DFT results

Ag1 Co1 Cu6 in P4/mmm, Va_Co⁰ defect, 32-atom supercell, referenced to the pure elements | r²SCAN | formation energy: 0.97 eV
Cr4GeSe8 in F-43m, neutral Se vacancy (3-fold site), 26-atom cell, from the pure elements | LDA (remark: doubtful: it includes the strain energy of another functional's geometry) | formation energy: 2.14 eV
alpha-Y₂NCl₃, Va_N⁰ defect, 24-atom supercell, referenced to the pure elements | HSE06 (remark: doubtful: it includes the strain energy of another functional's geometry) | formation energy: 4.75 eV
Cd3 S1 Se3 Zn1 in Amm2, Va_Se⁰ defect (next to 3 Cd and 1 Zn), 32-atom supercell, referenced to the pure elements | rev-vdW-DF2 (remark: doubtful: it includes the strain energy of another functional's geometry) | formation energy: 2.21 eV
Ti6Ru7Al16 in Fm-3m, neutral Al vacancy (13-fold site), 29-atom cell, from the pure elements | HSE06 (remark: doubtful: it includes the strain energy of another functional's geometry) | formation energy: 2.34 eV
Ge6 Ta3 V7 in P6̄2m, Ta_V⁰ defect (5-fold site), 32-atom supercell, referenced to the pure elements | LAK (remark: doubtful: it includes the strain energy of another functional's geometry) | formation energy: 0.04 eV
Cd2 O1 S1 in Cmc2₁, Va_S⁰ defect, 32-atom supercell, referenced to the pure elements | r²SCAN | formation energy: 2.19 eV
Cd1 Hg3 S8 Zn4 in P3m1, Va_Zn⁰ defect (site 4 of 4), 48-atom supercell, referenced to the pure elements | PBEsol | formation energy: 3.63 eV
As4 Ga8 P1 Sb3 in Cm, P_Sb⁰ defect (site 1 of 3), 32-atom supercell, referenced to the pure elements | revTPSS (remark: doubtful: it includes the strain energy of another functional's geometry) | formation energy: -0.43 eV
Ca2 Fe1 La1 O6 in R3̄, Va_Ca⁰ defect, 40-atom supercell, referenced to the pure elements | r²SCAN (remark: not the ground state) | formation energy: 8.55 eV
LaCu5 in F-43m, neutral Cu vacancy (16-fold site), 24-atom cell, La-rich | r²SCAN | formation energy: 0.65 eV
ordered PbSe₀.₃₇₅Te₀.₆₂₅ in P2/m, Seᵢ⁰ defect, 32-atom supercell, referenced to the pure elements | r²SCAN | formation energy: 1.58 eV
Al6 Ni1 Ru3 in Amm2, Va_Ru⁰ defect (next to 9 Al, 4 Ni and 1 Ru), 30-atom supercell, referenced to the pure elements | PET-MAD-S 1.6 (machine-learned potential) | formation energy: 1.82 eV
Hf1 S2 Sn1 in R3̄m, Va_Sn⁰ defect, 36-atom supercell, referenced to the pure elements | HSE06 (remark: doubtful: it includes the strain energy of another functional's geometry) | formation energy: -0.21 eV
B2 Mg1 S4 in I4/m, Va_B⁰ defect, 56-atom supercell, referenced to the pure elements | LDA (remark: doubtful: it includes the strain energy of another functional's geometry) | formation energy: 4.36 eV
Ta4 W3 in I4/mmm, W_Ta⁰ defect (next to 9 Ta and 5 W), W-rich environment, 35 atoms per supercell | HSE06 (remark: doubtful: it includes the strain energy of another functional's geometry) | formation energy: -0.24 eV
In5AlP3Sb3 in Cm, neutral P-on-In antisite (site 3 of 5), 36-atom cell, from the pure elements | HSE06 (remark: doubtful: it includes the strain energy of another functional's geometry) | formation energy: 2.39 eV
Ge2 Sc7 Te2 in Imm2, Va_Te⁰ defect (7-fold site), 33-atom supercell, referenced to the pure elements | HSE06 (remark: doubtful: it includes the strain energy of another functional's geometry) | formation energy: 3.78 eV
Al3 Hf2 Zr2 in Cmmm, Hf_Al⁰ defect (site 1 of 2), 28-atom supercell, referenced to the pure elements | PET-MAD-S 1.6 (machine-learned potential) | formation energy: 1.82 eV
Hf5Al11 in P4mm, neutral H interstitial, 32-atom cell, Hf-rich | PBEsol | formation energy: 0.02 eV
ordered InAs₀.₂Sb₀.₈ in Cm, Va_In⁰ defect (site 2 of 5), 30-atom supercell, referenced to the pure elements | HSE06 (remark: doubtful: it includes the strain energy of another functional's geometry) | formation energy: 3.32 eV
C1 Cr1 Hf1 N1 in P3m1, Va_Cr⁰ defect (site 3 of 3), 48-atom supercell, referenced to the pure elements | r2SCAN+rVV10 (remark: doubtful: it includes the strain energy of another functional's geometry) | formation energy: 4.38 eV
Cu1 Ni1 Te1 in F4̄3m, Va_Te⁰ defect, 24-atom supercell, referenced to the pure elements | BEEF-vdW (remark: doubtful: it includes the strain energy of another functional's geometry) | formation energy: 2.60 eV
Hf2V3Rh in R-3m, neutral V vacancy, 24-atom cell, from the pure elements | r2SCAN-L (remark: doubtful: it includes the strain energy of another functional's geometry) | formation energy: 2.77 eV